Calculated properties

r2SCAN meta-GGA run on Sr2Rh12Si7 in P-6 finished: volume per atom = 15.1 Å3/atom
r²SCAN+U run on Sr2NiPtO6 in Cm finished: magnetic moment = 0.00 Bohr magnetons per atom
r²SCAN shifted to the HSE06 gap+SOC run on BiBO3 in P21/c finished: direct absorption onset at α = 1 μm⁻¹ = 4.05 eV, calculated excess of the optical onset over the energy gap = 0.08 eV, direct absorption onset at α = 10 μm⁻¹ = 4.35 eV, α_dir(589 nm) = 0.00 per μm, theoretical maximum power conversion efficiency of a 0.5 μm thick solar cell from direct absorption = 0.0 %
r2SCAN meta-GGA run on rock-salt ScS in Fm-3m finished: imaginary dielectric function ε2 (interband only) at 0.5 eV = 3.4, imaginary dielectric function ε2 (interband only) at 0.75 eV = 1.7, imaginary dielectric function ε2 (interband only) at 1 eV = 1.3, imaginary dielectric function ε2 (interband only) at 1.25 eV = 1.3, imaginary dielectric function ε2 (interband only) at 1.5 eV = 1.3, imaginary dielectric function ε2 (interband only) at 2 eV = 1.7
r²SCAN+U+rVV10 run on Ti3TeI4Br3 in P3m1 finished: effective mass of electrons in the (001) plane = 6.3 m₀, c-axis electron effective mass = 28 m₀
r2SCAN meta-GGA run on PdIrO4 in P2/m finished: bulk modulus K = 200 GPa
r2SCAN meta-GGA run on Ba2Pt4CuSn3 in P-4m2 finished: real part ε1 of the complex permittivity for 633 nm light = -4.0, absorptive part ε2 of the complex permittivity for 633 nm light = 15
r²SCAN shifted to the HSE06 gap run on BaAlIrO6 in P312 finished: static refractive index n(0) = 2.67, ε∞ = 7.15, optical constant n at 589 nm = 2.50, optical birefringence (λ → ∞) = 0.351, Δn(589 nm) = 0.314, direct absorption onset at α = 1 μm⁻¹ = 1.28 eV